First-principles data

formula & symmetry & case & functional & remark & result \\
\hline
clean Cu(111) surface & - & tricarbonyl(trimethylenemethane)ruthenium adsorbed on a full inhibitor layer of diethyl sulfide (bound by Et2S → C4H9S* + ½ H2; 2.7 per nm²), less one molecule per cell,, slab cell with a surface area of 1.48 nm² & transition-state theory on r2SCAN+rVV10 & not checked against measurements; the inhibitors move aside, over an unknown barrier; with estimated vibrations & activation energy for molecular desorption from the Arrhenius equation at 250 °C 0.92 eV; log10(ν_des / s⁻¹) for desorption of the intact molecule at 250 °C 17.6; base-10 logarithm of the rate constant for desorption of the intact molecule in s⁻¹ at 150 °C 6.6; base-10 logarithm of the rate constant for desorption of the intact molecule in s⁻¹ at 250 °C 8.8; base-10 logarithm of the rate constant for desorption of the intact molecule in s⁻¹ at 350 °C 10.2 \\
octafluorocyclobutane adsorbed on Si(111), with one H on each top Si atom & - & associative (non-dissociative) adsorption at 0.87 nm⁻² & ωB97M-V//r2SCAN+rVV10 & not checked against measurements & adsorption energy, negative when adsorption is favourable -0.27 eV \\
α-quartz SiO2 & P3221 & Ga on Si's site next to interstitial H, charge +1, spin 1/2, about C1 symmetry, nucleus: O with 2 Si at 1.58 to 1.64 Å, 2.56 Å from the atom with the most spin & DFT-HSE06 & HSE06, which gave the structure, may spread the hole too far & ¹⁷O isotropic hyperfine coupling constant -2.86 MHz; anisotropic part b of the ¹⁷O hyperfine interaction (A∥ = a_iso + 2b) -11.0 MHz; ¹⁷O CQ -5.00 MHz; asymmetry parameter η 0.39; N↑ − N↓ in the atom's Voronoi cell 0.059 electrons; s-projected spin magnetization within the atom's PAW sphere 0.001 electrons \\
the reaction CH3CCH* → CH3CC* + H* on Al/Ni-terminated NiAl(110) & - & - & rev-vdW-DF2 & not checked against measurements & ΔrE for separately adsorbed species 0.39 eV \\
freestanding (001)-oriented film of θ-phase Al2O3 (C2/m, 6 cation layers thick) & - & indices based on a 11.8 × 2.9 × 5.6 Å unit cell, 2×1 supercell, coverage of 1 H2O per 34 Å² on each side & r2SCAN+rVV10 & not checked against measurements; sensitive to the arrangement of H; the k-mesh can miss a band edge & electron affinity E_vac − EC (bulk EC, avg. of both faces) 1.44 eV \\
monoclinic HfO2, space group P21/c, with Al on 6.25% and Ta on 6.25% of cation sites & - & film constrained in plane to the (001) net of the polar phase, biaxially strained by 0%, own lowest-energy orientation, alloy modeled by one Hf28Al2Ta2O64 SQS & r2SCAN+rVV10 & - & CN_eff(Al) 5.3; mean bond length of aluminum atoms 1.948 Å; CN_eff(Hf) 6.7; mean bond length of hafnium atoms 2.123 Å; CN_eff(Ta) 6.6; mean bond length of tantalum atoms 2.040 Å \\
clean Ru(0001) surface & - & reaction AlMe2(OiPr) → AlMe(OiPr)* + Me* (AlMe2(OiPr) = isopropoxodimethylaluminium) at a full inhibitor layer of (dimethylamino)trimethylsilane (bound by SiMe3(NMe2) → SiC5H14N* + ½ H2; 1.9 per nm²), less one molecule per cell,, slab cell with a surface area of 1.57 nm² & r2SCAN+rVV10 & not checked against measurements; an unconfirmed saddle & ETS − E(separated reactants) -2.56 eV \\
gas-phase DEA reaction GaH(PH3) + e⁻ → Ga(PH3) + H⁻ & - & - & B2GP-PLYP-D3(BJ)//ωB97X-D3(BJ) & not checked against measurements & 0 K thermochemical threshold energy 2.21 eV \\